Simulation summary

We ran r²SCAN+D3(BJ) on Mg substituting for In (site 5 of 5) in In5SnSb3Te [P1] (1 in 15) and found that its substitution energy E$_{sub}$ is -0.11 eV. When Na$_\text{Si}$ in Zr$_2$Si (dizirconium silicide) [I4/mcm] (6.25% Na doping) is calculated with DFT-LDA, the density of states N(E) averaged over approximately E$_F$ ± 0.4 eV is 0.665 states/eV per atom. When a (110)-oriented surface of ZnHfN$_2$ [I$\bar{4}$2d] (t$_{film}$ = 8.3 Å) is calculated with HSE, the E$_{vac}$ − E$_{VBM}$ is 4.47 eV. We ran PET-OMat-S (machine-learned potential) on Hf$_2$ZrMo$_3$N$_6$ [P$\bar{6}$2m] and found that its V/N is 11.0 Å3/atom. We ran DD-RSH-CAM on kawazulite (Bi$_2$Te$_2$Se) and found that its calculated largest E$_g$ near the Fermi energy is 0.536 eV and its calculated highest occupied to lowest unoccupied eigenvalue gap is 0.536 eV. Measurements on it find a band gap of 0.3 eV. We ran r²SCAN on Hf$_\text{V}$ in TaVPt$_6$ [P4/mmm] (1 of 4 replaced) (remark: doubtful) and found that its substitution energy E$_{sub}$ is -2.17 eV. We ran HSE on the (001) surface of TaNb4Se2S2 [C2/m] (6.9 Å film) and found that its work function Φ is 3.53 eV. When a (10$\bar{1}$0)-oriented surface of Fe$_2$Co [P$\bar{3}$m1] (t$_{film}$ = 6.9 Å) is calculated with GGA-PBEsol, the magnetization M is 2.35 μB/atom.